First-principles data

When rhombohedral Ta2Mn3Be (R-3m) is calculated with DFT-HSE06, the c33 is 390.2 GPa, the c44 is 72.13 GPa, the Hill-averaged Poisson ratio is 0.356, the polycrystalline longitudinal sound velocity is 5.542 km s⁻¹, the polycrystalline transverse sound velocity is 2.618 km s⁻¹ and the Debye temperature (elastic) is 379.7 K.

We ran DFT-PBEsol on tetragonal ScAg2In4 (P4/mmm) and found that its c33 is 115.4 GPa, its c44 is 37.44 GPa, its Hill-averaged Poisson ratio is 0.313, its polycrystalline longitudinal sound velocity is 3.837 km s⁻¹, its polycrystalline transverse sound velocity is 2.000 km s⁻¹ and its Debye temperature (elastic) is 239.8 K.

When orthorhombic strontium peroxide (Cmcm) (uniaxially strained by +2.25% along [001], zero transverse strain) is calculated with DFT-PBEsol, the static relative permittivity is 8.

When tetragonal Ga2Al4P3As3 (P-4m2) is calculated with DFT-r2SCAN, the direction-averaged hole mass mh (harmonic mean) is 0.296 m_e.